Simulation summary

InGaZnO4 [P2/m], Sc on Ga's site, Ga and Zn ordered in rows, charge 0
functional: r2SCAN meta-GGA
average partial charge from Bader analysis of 4 oxygen atoms 2.0 Å away from the defect center: -1.32 e
q_Bader(O) for one atom 2.2 Å from the defect center: -1.33 e
q_Bader(Ga) for one atom 3.1 Å from the defect center: 1.93 e
average partial charge from Bader analysis of 2 zinc atoms 3.2 Å away from the defect center: 1.33 e
average partial charge from Bader analysis of 3 zinc atoms 3.3 Å away from the defect center: 1.33 e
average partial charge from Bader analysis of 2 gallium atoms 3.3 Å away from the defect center: 1.92 e

pseudomorphic Pt on clean cubic TaN(100)
functional: r²SCAN+rVV10
remark: this method missed its lab check on wetting; includes a change of the substrate itself; a soft, vacancy-free slab, unlike the real crystal; the slab's layers can slide, which moves energies by 0.2 eV
ΔE_f (ML 3) per atom vs. unstrained bulk metal: -0.04 eV

vacant O site in amorphous In–Ga–Zn oxide (In:Ga:Zn = 2:1:1), 171-atom sample no. 3, Fermi level at the conduction band minimum, against ½O2
functional: r2SCAN meta-GGA
remark: a learned potential made the glass; not checked against measurements
formation plus migration energy for long-range diffusion, from the lowest-energy site, charge state +2: 2.91 eV

rutile phase of TiO2, (100) film strained 25% of the way to the lattice of RuO2, space group Pnnm
functional: r²SCAN+rVV10
remark: not checked against measurements; its symmetry isn't settled
average distance from Ti to its bonded neighbors: 1.959 Å
minimum bond length around Ti: 1.956 Å
CN_eff(Ti): 6
maximum displacement d_max of Ti from its ideal site: 0.00 Å
maximum displacement d_max of O from its ideal site: 0.01 Å

rock-salt TiN [Fm-3m], Cu migration by the vacancy mechanism, path: the lowest for long-range travel, on Ti's site, paired with a vacancy of Ti
functional: RPBE
remark: a rival form or path lies close; not checked against measurements
ΔP_min, lowest principal value of the transition-state elastic dipole tensor less the orientational average of the ground-state one (P > 0 for expansion): 3.5 eV
middle principal value of the elastic dipole difference between the transition state and the orientational average of the ground state, positive for expansion: 11.2 eV
largest eigenvalue of ΔP_ij = P_ij(saddle) − ⟨P_ij(ground state)⟩ averaged over orientations (positive for lattice expansion): 20.4 eV

amorphous multicomponent oxide with In, Ga and Zn cations in a mole ratio of 4:1:1, mean spectrum of 8 random O atoms, defect-free, quenched sample 4, 1 eV broadening, energy scale calibrated to ZnO's measured peak
functional: r²SCAN with half a core hole
remark: such values missed their lab check; a learned potential made the glass
O K-edge absorption onset at a cross section of 0.25 Mb: 531.72 eV
intensity-weighted mean energy of the O K-edge absorption (528–548 eV): 538.53 eV
O K-edge NEXAFS peak position (1st of 2): 534.1 eV
O K-edge XAS peak position (peak 2 of 2): 538.1 eV

Al2O3 film on the Si(001) substrate, Si atom (bonded to 1 O at 1.66 Å and 3 Si at 2.33 to 2.39 Å; 0.7 Å into the Si from the interface) in a stack
functional: PBEsol ΔSCF on HSE06 geometries
remark: atoms' shifts narrowly missed their lab check; one small model of the interface; the frozen core made Si's shifts 12% too large in test molecules
E_B − ⟨E_B⟩ for Si 2p (average taken inside the Si layer): 0.79 eV
initial-state contribution to the Si 2p core-level shift relative to the mean line inside the Si: 0.53 eV
final-state contribution to the Si 2p core-level shift relative to the mean line inside the silicon: 0.26 eV

alpha-Al2O3 [R-3c], C on Al's site next to N on O's site, charge +1, spin 1/2, about C1 symmetry, nucleus: O with 1 C at 1.31 Å and 2 Al at 2.02 to 2.21 Å, 2.3 Å from the atom with the most spin
functional: r²SCAN on HSE06 geometries
remark: this charge is never the stable one
¹⁷O quadrupole coupling constant: -8.38 MHz
∫(ρ↑ − ρ↓) dV over the atom's Voronoi cell: 0.036 electrons

gas-phase reaction CoCp(CO)2 → CoCp(CO) + CO
functional: a collision-limit estimate on PBE0-D3(BJ) with Lindemann falloff
remark: not checked against measurements; the products need a change of spin
log10 of the upper limit to the rate constant in s⁻¹ at 300 °C in 100 Pa of N2: 4.5

titanium monosilicide (TiSi) [Pnma], nitrogen displaced off-center from the silicon lattice site
functional: RPBE
remark: not checked against measurements
ΔE_f relative to the most stable N site (Ti-rich limit set by E_f = 0 for a native defect): 0.00 eV
ΔE_f relative to the most stable N site (Si-rich limit set by E_f = 0 for a native defect): 1.38 eV
formation energy relative to the most stable N site, at the midpoint of the chemical potential range: 0.00 eV

HBr on a distorted clean cubic TaN(100) surface, coverage 0.65 per nm², reacted: split into Br (on Ta) and H (on Ta), 1 Br-H bond opened
functional: r²SCAN+rVV10
remark: this method missed its lab check; the thin slab distorts; the surface is metastable, as it has a lower form
energy change on reactive adsorption of the gas-phase molecule (negative if exothermic): -2.98 eV

amorphous In-Ga-Zn oxide (In:Ga:Zn = 3:1:2), O atom (bonded to 2 In and 2 Zn; to 3 In and 1 Zn without the defect; 2.64 Å from the defect) at an O vacancy holding one H (charge +1; as H on metal; the missing O was bonded to 3 In and 1 Zn; nearest metals Zn at 1.7 Å, In at 2.2 Å, In at 2.5 Å, In at 2.6 Å and In at 3.4 Å)
functional: HSE06 on r²SCAN geometries
remark: such values missed their lab check; a learned potential made the glass; includes a lasting rearrangement of the glass
nuclear quadrupole coupling constant C_Q of ¹⁷O: 3.30 MHz

N–Se pair (neutral atoms, isolated), lowest electronic state found, relative to the separate atoms
functional: scalar-relativistic CCSD(T)
remark: not checked against measurements
interaction potential at an internuclear distance of 0.125 Å: 11205.0 eV
interaction potential at an internuclear distance of 0.15 Å: 8062.2 eV
interaction potential at an internuclear distance of 0.2 Å: 4610.9 eV
interaction potential at an internuclear distance of 0.25 Å: 2937.7 eV
interaction potential at an internuclear distance of 0.3 Å: 2002.4 eV
interaction potential at an internuclear distance of 0.35 Å: 1369.2 eV

Bi adsorbed on free-standing monolayer 1T-PtSe2
functional: r²SCAN+rVV10
remark: depends on the cell's size; not checked against measurements
E^f[X^0] with μ_Bi fixed at bulk elemental Bi: 1.58 eV

diamond cubic elemental silicon [Fd-3m], iridium interstitial, net spin 0 μB at charge +1 and 1 μB at charge 0
functional: r2SCAN meta-GGA
remark: the spin is unsure; this method missed its lab check
(+/0) thermodynamic transition level above the valence band edge: 0.09 eV
(+/0) thermodynamic transition level below the conduction band edge: 0.68 eV
measured: Si (Fd-3m): defect level below the conduction band = 0.16 eV (for Ir, donor, interstitial, tentative assignment)

gas-phase dissociative electron attachment e⁻ + GaMe(dmae) → GaMe + dmae⁻, dmae: 2-dimethylaminoethoxo
functional: PBE0-D3(BJ)//ωB97X-D3(BJ)
remark: not checked against measurements
reaction threshold energy from thermochemistry at 0 K: 1.13 eV